Arsenic on the gallium site in 3C-gallium(III) phosphide (charge -1, spin 1/2, about C3v symmetry, nucleus: Ga with 4 P at 2.35 to 2.37 Å, 3.14 Å from the atom with the most spin, mean of 3 alike) was studied in HSE, where its net spin on the atom (in its Voronoi cell) equals 0.009 electrons, its net s spin on the atom (in its PAW sphere) equals -0.002 electrons, its net p spin on the atom (in its PAW sphere) equals -0.005 electrons and its net d spin on the atom (in its PAW sphere) equals 0.008 electrons.
Within r2SCAN on HSE06 geometries, mercury on the silicon site in 4H-carborundum (4H polytype, charge 0, spin 1, on the hexagonal site of Si, about Cs symmetry, nucleus: Si with 4 C at 1.85 to 1.89 Å, 1.85 Å from the atom with the most spin, mean of 4 alike) is found to have a net spin on the atom (in its Voronoi cell) of 0.004 electrons.
Within HSE, a complex of lanthanum on the hafnium site and scandium on the hafnium site in monoclinic hafnium dioxide (charge -1, spin 1/2, about C1 symmetry, nucleus: Hf with 7 O at 2.05 to 2.22 Å, 3.05 Å from the atom with the most spin) (remark: this charge is never the stable one) is found to have a net spin on the atom (in its Voronoi cell) of -0.005 electrons and a net d spin on the atom (in its PAW sphere) of -0.005 electrons.
A complex of substitutional gallium and chromium in an interstitial position in diamond cubic elemental silicon (Fd-3m, cubic) (charge 0, spin 5/2, about C3v symmetry, nucleus: Si with 4 Si at 2.32 to 2.42 Å and 1 Cr at 2.50 Å, 2.5 Å from the atom with the most spin, mean of 3 alike) was studied in HSE, where its net spin on the atom (in its Voronoi cell) equals 0.088 electrons, its net s spin on the atom (in its PAW sphere) equals -0.005 electrons, its net p spin on the atom (in its PAW sphere) equals 0.014 electrons and its net d spin on the atom (in its PAW sphere) equals 0.010 electrons.